We ran r²SCAN on the C-N interstitial pair in Mo in Im-3m (108-site supercell, pair separation 3.66 Å, 1 common host neighbor, C coordinated by 6 Mo and N by 6 Mo) and found that its change in the relaxation volume on pairing is -0.3 Å³, its largest displacement of a host atom is 0.41 Å, its Bader charge of C is -1.49 e, its shortest C-Mo distance is 1.94 Å, its Bader charge of N is -1.52 e and its shortest N-Mo distance is 1.95 Å. When a pair of substitutional copper (replacing ruthenium) and interstitial hydrogen atoms in Ru in P6_3/mmc (separated by 3.56 Å, 2 host atoms adjacent to both, 6 Ru around H, 96-site supercell) is calculated with r²SCAN, the change in the relaxation volume on pairing is -0.1 Å³, the largest displacement of a host atom is 0.04 Å, the Bader charge of Cu is 0.06 e, the shortest Cu-Ru distance is 2.65 Å, the displacement of Cu off the lattice site is 0.00 Å and the Bader charge of H is -0.20 e. When the H-O interstitial pair in Co in Fm-3m (supercell: 108 sites, separation: 2.52 Å, shared host neighbors: 2, Co neighbors: 6 for H, 6 for O) is calculated with r²SCAN, the change in the relaxation volume on pairing is 0.0 Å³, the largest displacement of a host atom is 0.19 Å, the Bader charge of H is -0.34 e, the shortest H-Co distance is 1.79 Å, the Bader charge of O is -1.17 e and the shortest O-Co distance is 1.93 Å. When the substitutional Co-Ti pair (both on Cu sites) in Cu in Fm-3m (108-site supercell, pair separation 2.48 Å, ideal site separation 2.53 Å, 4 common host neighbors, antiparallel spins) is calculated with r²SCAN, the change in the relaxation volume on pairing is -0.9 Å³, the largest displacement of a host atom is 0.06 Å, the Bader charge of Co is 0.00 e, the shortest Co-Cu distance is 2.53 Å, the displacement of Co off the lattice site is 0.01 Å and the Bader charge of Ti is 1.38 e. We ran r²SCAN on the N_Ni–O_Ni defect pair, with both N and O off-center, in NiSi in Pnma (MnP prototype, 96 sites in the supercell, d = 3.24 Å, site distance 3.34 Å, common host neighbours: 1, 3 Si + 1 Ni around N, 3 Si around O) and found that its change in the relaxation volume on pairing is 0.6 Å³, its largest displacement of a host atom is 0.53 Å, its Bader charge of N is -2.17 e, its shortest N-Si distance is 1.80 Å, its displacement of N off the lattice site is 1.04 Å and its Bader charge of O is -1.72 e. We ran r²SCAN on the substitutional In-Ni pair (both on Ag sites) in Ag in Fm-3m (108-site supercell, pair separation 2.76 Å, lattice-site separation 2.90 Å, 4 common host neighbors) and found that its change in the relaxation volume on pairing is 0.5 Å³, its largest displacement of a host atom is 0.06 Å, its Bader charge of In is 0.47 e, its shortest In-Ag distance is 2.86 Å, its displacement of In off the lattice site is 0.11 Å and its Bader charge of Ni is 0.02 e.